Relaxed structures from a DFT study of interstitial H at the 1/2⟨110⟩ 60° dislocation in Ir (Fm-3m)

They can include metastable forms and reference structures, such as a clean host or a free molecule. Learned potentials proposed many of the starting structures, and made any amorphous part.

The defect in the dipole's cell (HIr630), relaxed in PBEsol with the first 423 atoms held:
631
Lattice="41.2196 0 -0.6772 1.2199 26.5685 0.7014 0 0 8.1259" pbc="T T T"
Ir 24.336 1.26 -0.314
Ir 26.027 3.374 -0.24
Ir 27.737 5.492 -0.171
Ir 22.82 5.698 -0.175
Ir 40.429 3.069 -0.131
Ir 37.247 5.254 -0.142
Ir 34.148 7.5 -0.118
Ir 38.822 7.468 -0.115
Ir 29.502 7.641 -0.119
Ir 24.94 7.872 -0.109
Ir 20.484 8.04 -0.073
Ir 35.735 9.694 -0.085
Ir 40.367 9.702 -0.11
Ir 31.114 9.81 -0.072
Ir 26.536 10.019 -0.053
Ir 16.011 7.983 0.024
Ir 21.998 10.23 -0.01
Ir 28.119 12.183 -0.007
Ir 23.564 12.403 0.025
Ir 17.475 10.246 0.074
Ir 19.005 12.484 0.07
Ir 25.146 14.57 0.064
Ir 15.953 14.682 0.139
Ir 20.551 14.695 0.09
Ir 22.118 16.889 0.12
Ir 12.946 10.178 0.213
Ir 14.444 12.432 0.158
Ir 11.351 14.57 0.23
Ir 11.497 7.925 0.259
Ir 9.859 12.287 0.304
Ir 23.893 25.694 0.313
Ir 8.376 9.992 0.387
Ir 5.27 12.09 0.448
Ir 6.76 14.384 0.36
Ir 3.665 16.476 0.445
Ir 2.274 7.549 0.544
Ir 6.922 7.704 0.468
Ir 3.773 9.811 0.503
Ir 2.172 14.21 0.516
Ir 2.463 0.949 0.604
Ir 3.997 3.19 0.607
Ir 0.762 5.301 0.563
Ir 5.506 5.436 0.586
Ir 0.671 11.952 0.553
Ir 7.292 1.122 0.678
Ir 8.803 3.365 0.669
Ir 10.305 5.602 0.677
Ir 12.145 1.304 0.775
Ir 17.028 1.386 0.948
Ir 13.699 3.519 0.879
Ir 21.9 1.357 1.022
Ir 18.641 3.585 1.041
Ir 23.597 3.489 1.104
Ir 15.245 5.711 1.092
Ir 34.88 5.274 1.2
Ir 39.614 5.263 1.228
Ir 30.131 5.398 1.186
Ir 25.317 5.599 1.183
Ir 20.22 5.746 1.175
Ir 36.484 7.469 1.239
Ir 41.159 7.496 1.235
Ir 31.819 7.558 1.235
Ir 27.206 7.746 1.238
Ir 18.258 8.008 1.315
Ir 22.705 7.995 1.259
Ir 33.421 9.737 1.276
Ir 38.051 9.682 1.26
Ir 28.818 9.905 1.289
Ir 24.265 10.141 1.319
Ir 3.972 20.985 1.343
Ir 19.733 10.259 1.379
Ir 25.842 12.299 1.363
Ir 21.284 12.469 1.398
Ir 22.851 14.649 1.43
Ir 5.482 23.209 1.39
Ir 6.988 25.452 1.382
Ir 13.752 7.978 1.495
Ir 15.216 10.219 1.49
Ir 16.726 12.467 1.462
Ir 13.652 14.636 1.533
Ir 18.251 14.704 1.465
Ir 15.171 16.891 1.512
Ir 19.802 16.921 1.481
Ir 12.038 19.034 1.535
Ir 16.707 19.131 1.51
Ir 21.382 19.122 1.511
Ir 8.789 21.141 1.481
Ir 13.537 21.285 1.504
Ir 18.272 21.353 1.531
Ir 10.291 23.387 1.456
Ir 15.081 23.522 1.514
Ir 11.82 25.629 1.454
Ir 12.154 12.372 1.579
Ir 9.054 14.484 1.645
Ir 10.546 16.768 1.584
Ir 7.398 18.868 1.626
Ir 23.007 21.306 1.554
Ir 19.867 23.557 1.579
Ir 16.652 25.742 1.564
Ir 21.483 25.749 1.647
Ir 9.222 7.81 1.74
Ir 10.664 10.097 1.656
Ir 7.565 12.187 1.735
Ir 5.95 16.577 1.71
Ir 6.079 9.893 1.807
Ir 4.466 14.286 1.794
Ir 1.602 3.119 1.934
Ir 3.131 5.362 1.928
Ir 4.603 7.618 1.871
Ir 1.461 9.747 1.895
Ir 2.972 12.011 1.86
Ir 4.875 1.031 1.997
Ir 6.399 3.274 1.99
Ir 7.892 5.521 1.958
Ir 9.719 1.218 2.072
Ir 11.224 3.461 2.081
Ir 14.583 1.353 2.225
Ir 19.468 1.397 2.347
Ir 16.165 3.555 2.34
Ir 12.782 5.647 2.277
Ir 24.336 1.26 2.395
Ir 21.138 3.581 2.435
Ir 26.027 3.374 2.469
Ir 27.737 5.492 2.538
Ir 17.706 5.741 2.507
Ir 22.82 5.698 2.534
Ir 40.429 3.069 2.577
Ir 37.247 5.254 2.567
Ir 34.148 7.5 2.59
Ir 38.822 7.468 2.594
Ir 29.502 7.641 2.589
Ir 24.94 7.872 2.6
Ir 20.484 8.04 2.636
Ir 35.735 9.694 2.624
Ir 40.367 9.702 2.598
Ir 31.114 9.81 2.636
Ir 16.011 7.983 2.732
Ir 26.536 10.019 2.656
Ir 21.998 10.23 2.698
Ir 28.119 12.183 2.702
Ir 23.564 12.403 2.733
Ir 4.559 25.355 2.693
Ir 17.475 10.246 2.783
Ir 19.005 12.484 2.778
Ir 25.146 14.57 2.772
Ir 15.953 14.682 2.848
Ir 20.551 14.695 2.799
Ir 17.486 16.921 2.847
Ir 22.118 16.889 2.828
Ir 6.395 21.055 2.807
Ir 11.166 21.22 2.848
Ir 7.888 23.301 2.78
Ir 12.688 23.464 2.837
Ir 9.407 25.544 2.772
Ir 12.946 10.178 2.922
Ir 14.444 12.432 2.867
Ir 11.351 14.57 2.938
Ir 12.857 16.839 2.896
Ir 9.711 18.96 2.923
Ir 14.371 19.093 2.871
Ir 19.045 19.142 2.863
Ir 15.905 21.333 2.87
Ir 20.639 21.343 2.898
Ir 17.475 23.554 2.904
Ir 14.233 25.7 2.857
Ir 11.497 7.925 2.968
Ir 9.859 12.287 3.013
Ir 8.244 16.68 2.993
Ir 22.258 23.529 2.953
Ir 23.893 25.694 3.022
Ir 19.07 25.762 2.969
Ir 8.376 9.992 3.096
Ir 6.76 14.384 3.069
Ir 5.106 18.754 3.079
Ir 6.922 7.704 3.177
Ir 3.773 9.811 3.212
Ir 5.27 12.09 3.156
Ir 2.172 14.21 3.225
Ir 3.665 16.476 3.154
Ir 2.463 0.949 3.312
Ir 3.997 3.19 3.316
Ir 0.762 5.301 3.272
Ir 5.506 5.436 3.295
Ir 2.274 7.549 3.253
Ir 0.671 11.952 3.262
Ir 7.292 1.122 3.386
Ir 8.803 3.365 3.377
Ir 10.305 5.602 3.386
Ir 12.145 1.304 3.484
Ir 13.699 3.519 3.587
Ir 17.028 1.386 3.657
Ir 21.9 1.357 3.731
Ir 18.641 3.585 3.749
Ir 23.597 3.489 3.813
Ir 15.245 5.711 3.801
Ir 34.88 5.274 3.908
Ir 39.614 5.263 3.937
Ir 30.131 5.398 3.894
Ir 25.317 5.599 3.892
Ir 20.22 5.746 3.883
Ir 36.484 7.469 3.947
Ir 41.159 7.496 3.944
Ir 31.819 7.558 3.943
Ir 27.206 7.746 3.947
Ir 18.258 8.008 4.023
Ir 22.705 7.995 3.968
Ir 33.421 9.737 3.985
Ir 38.051 9.682 3.968
Ir 28.818 9.905 3.998
Ir 24.265 10.141 4.028
Ir 19.733 10.259 4.088
Ir 25.842 12.299 4.071
Ir 21.284 12.469 4.106
Ir 22.851 14.649 4.139
Ir 3.972 20.985 4.051
Ir 5.482 23.209 4.098
Ir 6.988 25.452 4.091
Ir 13.752 7.978 4.203
Ir 15.216 10.219 4.199
Ir 16.726 12.467 4.17
Ir 13.652 14.636 4.241
Ir 18.251 14.704 4.174
Ir 15.171 16.891 4.221
Ir 19.802 16.921 4.19
Ir 12.038 19.034 4.244
Ir 16.707 19.132 4.218
Ir 21.382 19.122 4.219
Ir 8.789 21.141 4.19
Ir 13.537 21.285 4.213
Ir 18.272 21.353 4.239
Ir 10.291 23.387 4.164
Ir 15.081 23.522 4.222
Ir 11.82 25.629 4.163
Ir 12.154 12.372 4.288
Ir 10.546 16.768 4.292
Ir 7.398 18.868 4.335
Ir 23.007 21.306 4.263
Ir 19.867 23.557 4.287
Ir 16.652 25.742 4.273
Ir 9.222 7.81 4.449
Ir 10.664 10.097 4.365
Ir 7.565 12.187 4.444
Ir 9.054 14.484 4.353
Ir 5.95 16.577 4.419
Ir 21.483 25.749 4.355
Ir 6.079 9.893 4.516
Ir 4.466 14.286 4.503
Ir 1.602 3.119 4.642
Ir 3.131 5.362 4.637
Ir 4.603 7.618 4.579
Ir 1.461 9.747 4.604
Ir 2.972 12.011 4.569
Ir 4.875 1.031 4.705
Ir 6.399 3.274 4.699
Ir 7.892 5.521 4.667
Ir 9.719 1.218 4.78
Ir 11.224 3.461 4.79
Ir 14.583 1.353 4.933
Ir 16.165 3.555 5.048
Ir 12.782 5.647 4.985
Ir 24.336 1.26 5.103
Ir 19.468 1.397 5.056
Ir 21.138 3.581 5.144
Ir 26.027 3.374 5.178
Ir 27.737 5.492 5.246
Ir 17.706 5.741 5.216
Ir 22.82 5.698 5.243
Ir 40.429 3.069 5.286
Ir 37.247 5.254 5.275
Ir 34.148 7.5 5.299
Ir 38.822 7.468 5.302
Ir 29.502 7.641 5.298
Ir 24.94 7.872 5.308
Ir 20.484 8.04 5.344
Ir 35.735 9.694 5.333
Ir 40.367 9.702 5.307
Ir 31.114 9.81 5.345
Ir 16.011 7.983 5.441
Ir 26.536 10.019 5.365
Ir 21.998 10.23 5.407
Ir 28.119 12.183 5.411
Ir 23.564 12.403 5.442
Ir 4.559 25.355 5.402
Ir 17.475 10.246 5.492
Ir 19.005 12.484 5.487
Ir 25.146 14.57 5.481
Ir 20.551 14.695 5.508
Ir 22.118 16.889 5.537
Ir 6.395 21.055 5.516
Ir 7.888 23.301 5.489
Ir 12.688 23.464 5.546
Ir 9.407 25.544 5.481
Ir 12.946 10.178 5.63
Ir 14.444 12.432 5.576
Ir 11.351 14.57 5.647
Ir 15.953 14.682 5.556
Ir 12.857 16.839 5.605
Ir 17.486 16.921 5.556
Ir 9.711 18.96 5.631
Ir 14.371 19.093 5.58
Ir 19.045 19.142 5.572
Ir 11.166 21.22 5.557
Ir 15.905 21.333 5.579
Ir 20.639 21.343 5.607
Ir 17.475 23.554 5.613
Ir 14.233 25.7 5.565
Ir 11.497 7.925 5.676
Ir 9.859 12.287 5.722
Ir 8.244 16.68 5.702
Ir 22.258 23.529 5.662
Ir 23.893 25.694 5.73
Ir 19.07 25.762 5.678
Ir 8.376 9.992 5.804
Ir 6.76 14.384 5.778
Ir 5.106 18.754 5.788
Ir 6.922 7.704 5.885
Ir 3.773 9.811 5.921
Ir 5.27 12.09 5.865
Ir 2.172 14.21 5.933
Ir 3.665 16.476 5.862
Ir 2.463 0.949 6.021
Ir 3.997 3.19 6.024
Ir 0.762 5.301 5.981
Ir 5.506 5.436 6.003
Ir 2.274 7.549 5.961
Ir 0.671 11.952 5.971
Ir 7.292 1.122 6.095
Ir 8.803 3.365 6.086
Ir 10.305 5.602 6.094
Ir 12.145 1.304 6.192
Ir 13.699 3.519 6.296
Ir 17.028 1.386 6.366
Ir 21.9 1.357 6.439
Ir 23.597 3.489 6.521
Ir 18.641 3.585 6.458
Ir 15.245 5.711 6.509
Ir 34.88 5.274 6.617
Ir 39.614 5.263 6.645
Ir 30.131 5.398 6.603
Ir 25.317 5.599 6.6
Ir 20.22 5.746 6.592
Ir 36.484 7.469 6.656
Ir 41.159 7.496 6.652
Ir 31.819 7.558 6.652
Ir 27.206 7.746 6.655
Ir 18.258 8.008 6.732
Ir 22.705 7.995 6.677
Ir 33.421 9.737 6.694
Ir 38.051 9.682 6.677
Ir 28.818 9.905 6.707
Ir 24.265 10.141 6.737
Ir 19.733 10.259 6.796
Ir 25.842 12.299 6.78
Ir 21.284 12.469 6.815
Ir 22.851 14.649 6.848
Ir 3.972 20.985 6.76
Ir 5.482 23.209 6.807
Ir 6.988 25.452 6.799
Ir 13.752 7.978 6.912
Ir 15.216 10.219 6.908
Ir 16.726 12.467 6.879
Ir 18.251 14.704 6.882
Ir 15.171 16.891 6.929
Ir 19.802 16.921 6.899
Ir 16.707 19.132 6.927
Ir 21.382 19.122 6.928
Ir 8.789 21.141 6.899
Ir 13.537 21.285 6.922
Ir 18.272 21.353 6.948
Ir 10.291 23.387 6.873
Ir 15.081 23.522 6.931
Ir 11.82 25.629 6.871
Ir 12.154 12.372 6.997
Ir 13.652 14.636 6.95
Ir 10.546 16.768 7.001
Ir 7.398 18.868 7.043
Ir 12.038 19.034 6.952
Ir 23.007 21.306 6.971
Ir 19.867 23.557 6.996
Ir 16.652 25.742 6.982
Ir 10.664 10.097 7.074
Ir 9.054 14.484 7.062
Ir 5.95 16.577 7.128
Ir 21.483 25.749 7.064
Ir 9.222 7.81 7.158
Ir 6.079 9.893 7.224
Ir 7.565 12.187 7.153
Ir 4.466 14.286 7.211
Ir 3.131 5.362 7.346
Ir 4.603 7.618 7.288
Ir 1.461 9.747 7.313
Ir 2.972 12.011 7.277
Ir 4.875 1.031 7.414
Ir 1.602 3.119 7.351
Ir 6.399 3.274 7.407
Ir 7.892 5.521 7.376
Ir 9.719 1.218 7.489
Ir 11.224 3.461 7.498
Ir 14.583 1.353 7.642
Ir 12.782 5.647 7.694
Ir 19.468 1.397 7.765
Ir 16.165 3.555 7.757
Ir 21.138 3.581 7.852
Ir 17.706 5.741 7.925
Ir 4.559 25.355 8.11
Ir 6.395 21.055 8.225
Ir 7.888 23.301 8.198
Ir 9.407 25.544 8.19
Ir 12.857 16.839 8.313
Ir 17.486 16.921 8.265
Ir 9.711 18.96 8.34
Ir 14.371 19.093 8.289
Ir 19.045 19.142 8.28
Ir 11.166 21.22 8.266
Ir 15.905 21.333 8.287
Ir 20.639 21.343 8.316
Ir 12.688 23.464 8.254
Ir 17.475 23.554 8.321
Ir 14.233 25.7 8.274
Ir 8.244 16.68 8.411
Ir 22.258 23.529 8.371
Ir 19.07 25.762 8.387
Ir 5.106 18.754 8.497
Ir 34.022 0.867 -0.258
Ir 29.191 1.041 -0.291
Ir 38.85 0.856 -0.187
Ir 35.642 3.056 -0.191
Ir 30.855 3.168 -0.222
Ir 32.51 5.32 -0.162
Ir 37.293 11.9 -0.064
Ir 38.824 14.132 -0.056
Ir 40.339 16.377 -0.077
Ir 41.805 18.626 -0.06
Ir 32.692 11.982 -0.033
Ir 34.265 14.151 0.002
Ir 29.708 14.35 0.036
Ir 35.823 16.346 0.025
Ir 31.286 16.508 0.08
Ir 26.726 16.739 0.107
Ir 32.86 18.644 0.138
Ir 37.306 18.593 0.091
Ir 28.336 18.899 0.156
Ir 23.713 19.073 0.159
Ir 35.171 20.859 0.213
Ir 30.152 21.049 0.211
Ir 25.367 21.24 0.207
Ir 40.26 20.885 0.277
Ir 36.834 22.999 0.348
Ir 31.898 23.157 0.286
Ir 27.049 23.381 0.27
Ir 28.73 25.5 0.339
Ir 38.466 25.212 0.434
Ir 33.605 25.263 0.372
Ir 41.797 23.078 0.472
Ir 36.432 0.845 1.123
Ir 31.613 0.935 1.077
Ir 26.765 1.152 1.053
Ir 33.252 3.093 1.146
Ir 28.448 3.265 1.122
Ir 38.034 3.049 1.188
Ir 34.992 11.923 1.308
Ir 39.59 11.914 1.265
Ir 30.4 12.072 1.334
Ir 36.545 14.122 1.333
Ir 41.104 14.159 1.254
Ir 38.081 16.354 1.335
Ir 2.137 25.282 1.273
Ir 31.984 14.237 1.374
Ir 27.43 14.466 1.405
Ir 33.554 16.395 1.411
Ir 39.55 18.613 1.391
Ir 29.012 16.631 1.45
Ir 24.426 16.827 1.468
Ir 35.081 18.551 1.468
Ir 30.617 18.786 1.503
Ir 26.034 19 1.513
Ir 32.601 20.928 1.565
Ir 37.849 20.863 1.59
Ir 27.753 21.152 1.56
Ir 29.464 23.278 1.63
Ir 24.649 23.469 1.613
Ir 34.353 23.02 1.673
Ir 31.157 25.386 1.704
Ir 26.308 25.606 1.682
Ir 39.351 23.055 1.751
Ir 36.032 25.21 1.752
Ir 0.054 0.891 1.906
Ir 1.385 16.409 1.885
Ir 2.839 18.652 1.851
Ir 40.921 25.25 1.851
Ir 29.191 1.039 2.417
Ir 1.496 20.937 2.432
Ir 34.021 0.866 2.451
Ir 38.855 0.861 2.522
Ir 35.643 3.056 2.517
Ir 30.856 3.166 2.486
Ir 32.51 5.321 2.546
Ir 37.292 11.901 2.644
Ir 40.339 16.377 2.632
Ir 41.805 18.625 2.649
Ir 32.692 11.982 2.676
Ir 38.824 14.133 2.653
Ir 34.265 14.153 2.711
Ir 29.708 14.353 2.746
Ir 35.822 16.344 2.733
Ir 3.053 23.118 2.667
Ir 31.285 16.508 2.789
Ir 26.726 16.74 2.816
Ir 32.862 18.645 2.846
Ir 37.305 18.598 2.795
Ir 28.336 18.901 2.864
Ir 23.713 19.073 2.867
Ir 35.407 20.822 2.86
Ir 30.12 21.047 2.904
Ir 25.376 21.24 2.914
Ir 40.268 20.884 2.987
Ir 31.896 23.157 2.988
Ir 27.05 23.382 2.978
Ir 28.729 25.5 3.047
Ir 36.887 23.03 3.056
Ir 38.484 25.227 3.142
Ir 33.595 25.266 3.077
Ir 41.794 23.081 3.18
Ir 36.431 0.845 3.832
Ir 31.61 0.938 3.786
Ir 26.765 1.151 3.761
Ir 28.448 3.265 3.831
Ir 33.253 3.093 3.854
Ir 38.035 3.05 3.897
Ir 34.992 11.923 4.017
Ir 39.59 11.914 3.974
Ir 30.4 12.072 4.043
Ir 36.546 14.121 4.042
Ir 41.104 14.159 3.962
Ir 38.079 16.355 4.043
Ir 2.137 25.282 3.982
Ir 31.985 14.236 4.083
Ir 27.429 14.462 4.114
Ir 33.554 16.4 4.12
Ir 39.548 18.614 4.101
Ir 29.011 16.631 4.159
Ir 24.426 16.826 4.177
Ir 35.086 18.559 4.178
Ir 30.616 18.795 4.216
Ir 26.032 18.999 4.222
H 34.211 21.184 4.246
Ir 32.415 20.892 4.273
Ir 37.831 20.868 4.3
Ir 27.748 21.152 4.273
Ir 29.462 23.278 4.339
Ir 24.649 23.469 4.322
Ir 34.363 23.073 4.387
Ir 31.158 25.383 4.413
Ir 26.308 25.605 4.391
Ir 39.345 23.055 4.459
Ir 36.042 25.21 4.458
Ir 0.054 0.891 4.615
Ir 1.385 16.409 4.594
Ir 2.839 18.653 4.56
Ir 40.922 25.25 4.56
Ir 29.191 1.04 5.126
Ir 1.48 20.936 5.138
Ir 34.021 0.867 5.16
Ir 38.855 0.861 5.231
Ir 35.643 3.055 5.226
Ir 30.856 3.165 5.195
Ir 32.51 5.321 5.255
Ir 40.339 16.376 5.34
Ir 37.293 11.9 5.353
Ir 32.692 11.982 5.385
Ir 38.823 14.134 5.362
Ir 34.264 14.154 5.419
Ir 35.821 16.349 5.443
Ir 41.805 18.623 5.358
Ir 3.048 23.116 5.374
Ir 29.709 14.353 5.453
Ir 31.285 16.508 5.497
Ir 26.726 16.739 5.524
Ir 37.303 18.598 5.511
Ir 32.866 18.644 5.555
Ir 28.335 18.9 5.575
Ir 23.713 19.073 5.576
Ir 30.12 21.05 5.646
Ir 25.375 21.241 5.625
Ir 35.389 20.846 5.681
Ir 40.263 20.885 5.698
Ir 31.89 23.156 5.708
Ir 27.05 23.381 5.687
Ir 36.888 23.033 5.777
Ir 33.593 25.27 5.786
Ir 28.73 25.5 5.756
Ir 41.794 23.079 5.891
Ir 38.484 25.228 5.853
Ir 36.434 0.846 6.541
Ir 31.613 0.932 6.494
Ir 26.765 1.152 6.469
Ir 28.448 3.265 6.54
Ir 38.034 3.049 6.606
Ir 33.252 3.093 6.563
Ir 34.992 11.923 6.725
Ir 39.59 11.914 6.682
Ir 36.545 14.122 6.75
Ir 41.104 14.159 6.671
Ir 2.136 25.282 6.691
Ir 30.4 12.072 6.751
Ir 31.984 14.237 6.791
Ir 27.43 14.466 6.822
Ir 33.555 16.395 6.831
Ir 38.081 16.355 6.751
Ir 39.549 18.613 6.809
Ir 29.012 16.631 6.868
Ir 24.426 16.827 6.885
Ir 35.081 18.558 6.891
Ir 30.618 18.786 6.923
Ir 26.034 19 6.931
Ir 32.613 20.932 6.983
Ir 37.83 20.862 7.011
Ir 27.753 21.152 6.986
Ir 29.464 23.277 7.049
Ir 24.65 23.469 7.031
Ir 34.345 23.038 7.078
Ir 31.156 25.386 7.123
Ir 26.308 25.606 7.1
Ir 39.338 23.053 7.169
Ir 36.036 25.212 7.169
Ir 0.052 0.89 7.324
Ir 1.385 16.409 7.303
Ir 2.839 18.653 7.268
Ir 40.918 25.247 7.269
Ir 1.495 20.937 7.848
Ir 3.053 23.118 8.083
